First-principles data

EAM (force field) gives PdPt3 (space group #139) (under biaxial strain of -1.5% in the (001) plane) a lowest optical phonon at the zone centre (negative if imaginary) of 106.7 cm⁻¹. r²SCAN predicts that GaCoMg (space group #107) has a lowest optical phonon at the zone centre (negative if imaginary) of 179.6 cm⁻¹. PBEsol gives Cs2RbTlCl4 (space group I4/mmm) (-1% uniaxial strain along [001]) a lowest optical phonon at the zone centre (negative if imaginary) of -54.63 cm⁻¹. PET-MAD-S 1.6 (machine-learned potential) gives TiPd2 (space group I4/mmm) (-2% uniaxial strain along [001]) a lowest optical phonon at the zone centre (negative if imaginary) of 141.4 cm⁻¹. PBEsol predicts that GaPV2O8 (space group #12) (keeping the AlGaV2O8 lattice) has a lowest optical phonon at the zone centre (negative if imaginary) of 136.5 cm⁻¹. SOGGA gives MgTiF6 (magnesium fluorotitanate) (space group #225) a lowest optical phonon at the zone centre (negative if imaginary) of 15.66 cm⁻¹, a mean electronic relative permittivity of 2.225, a long-wavelength refractive index (mean over directions) of 1.492 and a birefringence (extraordinary less ordinary index) of 0.000. r²SCAN gives Ba2BiTaO6 (space group C2/m) a lowest optical phonon at the zone centre (negative if imaginary) of 55.88 cm⁻¹. PET-OMat-S (machine-learned potential) gives LaAuSn (space group P63mc) (+2% biaxial strain in the (0001) plane, other dimensions held) a lowest optical phonon at the zone centre (negative if imaginary) of 48.47 cm⁻¹. HSE06 predicts that SnSTe (space group I212121) (-1% uniaxial strain along [100]) has a lowest optical phonon at the zone centre (negative if imaginary) of 16.90 cm⁻¹. r²SCAN+rVV10 predicts that ZrTi2S5Se (space group Cm) (on the lattice of ZrSn2S5Se) has a lowest optical phonon at the zone centre (negative if imaginary) of -72.76 cm⁻¹. HSE06 predicts that YCl (space group R-3m) (remark: doubtful: a missing or small moment may come from starting with too little spin, or none) has a lowest optical phonon at the zone centre (negative if imaginary) of -223.6 cm⁻¹. rVV10 gives HfGa2CdO6 (space group #164) a lowest optical phonon at the zone centre (negative if imaginary) of 65.68 cm⁻¹. r²SCAN predicts that Ag2GaBSSe3 (space group P1) (+1% biaxial strain in the (001) plane) has a lowest optical phonon at the zone centre (negative if imaginary) of 31.74 cm⁻¹, a mean electronic relative permittivity of 7.615 and a long-wavelength refractive index (mean over directions) of 2.760. LDA predicts that IrRhZnAl (space group F-43m) has a lowest optical phonon at the zone centre (negative if imaginary) of 182.3 cm⁻¹. r²SCAN gives Ag2Cs3Cl2Br3 (space group #139) (-2% [110] uniaxial strain) a lowest optical phonon at the zone centre (negative if imaginary) of 15.16 cm⁻¹, a mean electronic relative permittivity of 2.901 and a long-wavelength refractive index (mean over directions) of 1.703. r²SCAN predicts that Sc4Y3N7 (space group R3m) has a lowest optical phonon at the zone centre (negative if imaginary) of 79.03 cm⁻¹. HISS+SOC gives CdZn3Se4 (space group #38) a lowest optical phonon at the zone centre (negative if imaginary) of 22.50 cm⁻¹. SevenNet-0 (machine-learned potential) predicts that MnPt2Ga (space group P4/mmm) (remark: not the ground state) has a lowest optical phonon at the zone centre (negative if imaginary) of 34.89 cm⁻¹. PET-OMat-S (machine-learned potential) gives Hg2SiGeP4 (space group #82) a lowest optical phonon at the zone centre (negative if imaginary) of 42.68 cm⁻¹. PET-MAD-S 1.6 (machine-learned potential) gives AgTeF6 (space group #225) a lowest optical phonon at the zone centre (negative if imaginary) of 35.47 cm⁻¹. r²SCAN predicts that BaSI (space group Immm) has a lowest optical phonon at the zone centre (negative if imaginary) of 43.06 cm⁻¹, a mean electronic relative permittivity of 3.627 and a long-wavelength refractive index (mean over directions) of 1.905. PBEsol predicts that Hg5Se4Te (space group R3m) (+2.4% uniaxial strain along [0001]) has a lowest optical phonon at the zone centre (negative if imaginary) of 16.92 cm⁻¹. PBEsol gives Ge2Si3C2 (space group #160) (pressure: 2 GPa) a lowest optical phonon at the zone centre (negative if imaginary) of 37.59 cm⁻¹. r²SCAN predicts that SrAsH (space group #11) has a lowest optical phonon at the zone centre (negative if imaginary) of 63.81 cm⁻¹.